| crystal | space group | system | theory | remark | result |
|---|---|---|---|---|---|
| ordered Ta₀.₅Nb₀.₅Ru | #123 | - | rSCAN | - | DOS within ~0.2 eV of EF 0.811 states/eV per atom; average vF 4.222 10⁵ m/s |
| Mg4Pt3AuGa2 | C2 | - | PBEsol | - | volume 17.6 A^3/atom |
| Sc4Zn3AgSn4 | Imm2 | - | r²SCAN | - | DOS within ~0.4 eV of EF 0.402 states/eV per atom |
| AgAuPdSn₂ | #156 | fixed PdAuCuSn₂ cell | r²SCAN | - | ⟨dNN⟩ 2.676 angstrom; average of the 11 shortest interatomic distances from the Ag site 2.839 angstrom |
| chlorine (Cl) | #64 | external pressure of 4 GPa | HISS | - | calculated minimum vertical band gap 5.056 eV |
| Ag₃NbTaW | #6 | - | BLYP | doubtful: it includes the strain energy of another functional's geometry | E_form 0.49 eV atom⁻¹ |
| ordered Cd₀.₂Zn₀.₈O | #160 | - | HSE06 | - | calculated electronic band gap 1.68 eV |
| corundum-type dimanganese trioxide | - | - | HSE06 | - | magnetic moment 1.60 μB/atom |
| Cl₆InK₂Li | #164 | - | PBEsol+D3 | - | mh* (harmonic average over directions) 1.586 m_0 |
| MgScTi | #156 | - | LDA | - | DOS within ~0.2 eV of EF 1.123 states/eV per atom; average vF 1.581 10⁵ m/s |
| Ca₃S₂Te | #164 | -0.75% (0001) biaxial strain | PBEsol | - | minimum optical phonon frequency ω_min at the Γ point (imaginary modes negative) 96.67 cm-1; mean κ_lat (T = 300 K) 6.188 W/(m K); lattice thermal conductivity perpendicular to the c axis at room temperature 6.546 W/(m K); c-axis κ_lat at room temperature 5.473 W/(m K); average lattice thermal conductivity of the isotopically pure crystal at room temperature 6.375 W/(m K) |
| C₂CrMoTaV | #99 | - | r²SCAN | without LO-TO splitting | highest Γ-point phonon frequency 704 cm-1 |